DFT results

Formula	Symmetry	Functional	Magnetic moment [μB/atom]
BeMoO4	P6422	DFT-r2SCAN	0.0
hexagonal Pt₃Sc₇	P6₃mc, No. 186	DFT-r2SCAN	0.3
Lu6B14O21Cl18	P1	r2SCAN+rVV10	0.0
Cs3Lu2Cl9	P-3m1	DFT-PBE	0.0
CuScS2	P3m1	r2SCAN+rVV10	0.0
monoclinic Ag₄K₂Se₃	C2/m, No. 12	DFT-r2SCAN	0.0
cubic Ni₃S₂Sn₂	I2₁3, No. 199	DFT-r2SCAN	0.0
tetragonal CoCrN₂	I4̄2d, No. 122	r2SCANh	0.2
P2S2Br4	P1	r2SCAN+D4	0.0
tetragonal NbPd₂Rh	P4/mmm, No. 123	DFT-r2SCAN	0.0
TlSiTe2	P21/c	DFT-r2SCAN	0.0
Sr2LaN2	P63/mmc	r2SCAN+rVV10	0.0